| compound | space group | functional | magnetic moment per atom [μ_B/atom] |
|---|---|---|---|
| monoclinic HgFe2(AsO4)2(OH)2 | P2_1/c | r2SCAN+U | 0.00 |